Simulation summary

| formula | system | method | remark | free energy of adsorption with harmonic vibrational contributions at 200 °C and 10 Pa [eV] | free energy of adsorption with harmonic vibrational contributions at 300 °C and 10 Pa [eV] | free energy of adsorption with harmonic vibrational contributions at 400 °C and 10 Pa [eV] |
|---|---|---|---|---|---|---|
| AlH2Cp adsorbed on Al-terminated Ni2Al3(10-11) | - | RPBE//rev-vdW-DF2 | the same calculation in rev-vdW-DF2 missed its lab check on binding energies; an adsorbate's ring lies on the surface, and has nearly left its metal | 0.43 | 0.75 | 1.07 |
| AlCl3* on Al-terminated NiAl(100) | - | RPBE//rev-vdW-DF2 | the same calculation in rev-vdW-DF2 missed its lab check on binding energies | -0.63 | -0.38 | -0.14 |
| SiFI3* on Si-terminated Mo5Si3(110) | - | r²SCAN+rVV10//rev-vdW-DF2 | the same calculation in rev-vdW-DF2 missed its lab check on binding energies | 0.56 | 0.83 | 1.09 |
| SiH$_3$F adsorbed on the Si-terminated HfSi(210) surface (b < c < a) | - | r²SCAN+rVV10//rev-vdW-DF2 | the same calculation in rev-vdW-DF2 missed its lab check on binding energies | -0.30 | -0.04 | 0.21 |
| SiF3CH3 adsorbed on Si/Ti-terminated Ti5Si3(0001) | - | optB88-vdW//rev-vdW-DF2 | the same calculation in rev-vdW-DF2 missed its lab check on binding energies; the program warned about an electronic state | -0.13 | 0.13 | 0.39 |
| SiH$_3$Br/C54-TiSi$_2$(131) (Si/Ti-terminated, axis convention a < b < c) | - | rev-vdW-DF2 | this method missed its lab check on binding energies; some starts fell apart, so it may be short-lived | -0.46 | -0.22 | 0.03 |
| CF2O adsorbed on Ir(100) | - | rev-vdW-DF2 | this method missed its lab check on binding energies | 0.60 | 0.86 | 1.11 |
| Zn(C$_2$H$_5$)$_2$ adsorbed on the W(110) surface | - | rev-vdW-DF2 | this method missed its lab check on binding energies; some starts fell apart, so it may be short-lived | -0.53 | -0.27 | -0.01 |
| AlH2(N(CH3)2) adsorbed on Al/Cu-terminated η2-CuAl(001) (axes b < c < a) | - | rev-vdW-DF2 | this method missed its lab check on binding energies | -1.16 | -0.87 | -0.59 |
| Hhfac adsorbed on Rh(100) | Hhfac: hexafluoroacetylacetone (enol) | rev-vdW-DF2 | this method missed its lab check on binding energies | -0.94 | -0.62 | -0.32 |
| cyclic surface species cyclo[CH(CH$_2$CH$_3$)CH$_2$CH$_2$CH$_2$CH$_2$] on the mixed aluminum/ruthenium-terminated RuAl(110) face | - | r²SCAN+rVV10//rev-vdW-DF2 | the same calculation in rev-vdW-DF2 missed its lab check on binding energies; the slab's lower magnetic state isn't used | 0.13 | 0.41 | 0.67 |
| CH3F adsorbed on Si-terminated ZrSi2(021) (axes c < a < b) | - | rev-vdW-DF2 | this method missed its lab check on binding energies | 0.76 | 0.97 | 1.17 |